DFT results

ωB97X-D3(BJ) run on encounter complex in the gas-phase protolytic reaction of In(CH3)3 with CH3SH yielding In(CH3S)(CH3)2 and CH4, singlet finished: r_In–C (bond cleaved in the reaction) = 2.17 Å, In-C MBO (bond broken on reaction) = 1.02, r_H–S (bond cleaved in the reaction) = 1.34 Å, H-S MBO (bond broken on reaction) = 0.96, r_In–S (bond formed during the reaction) = 2.77 Å, Mayer bond index of the In-S bond that the reaction creates = 0.30
ωB97X-D3(BJ) run on ligand redistribution In(C2H5)2Cl(g) + Zn(C2H5)2(g) → In(C2H5)3(g) + Zn(C2H5)Cl(g) finished: In-C distance (new bond, first product) = 2.16 Å, Mayer bond index for the In-C bond formed in the first product = 0.98, Hirshfeld charge q(In) in the first product = 0.57 e, length of the new zinc–chlorine bond in the second reaction product = 2.11 Å, MBO of the newly formed Zn–Cl bond in product 2 = 1.02, Hirshfeld charge on Zn in the second product = 0.50 e
ωB97X-D3(BJ) run on TS of the protolysis In(CH3)3(g) + CH3CH(CH3)OH(g) → In(CH3CH(CH3)O)(CH3)2(g) + CH4(g), singlet path finished: breaking In–C bond length = 2.42 Å, Mayer bond order of the scissile indium–carbon bond = 0.53, breaking H–O bond length = 1.22 Å, Mayer bond order of the scissile hydrogen–oxygen bond = 0.45, distance between the In and O atoms of the bond being made = 2.20 Å, Mayer bond order between the bond-forming In and O atoms = 0.40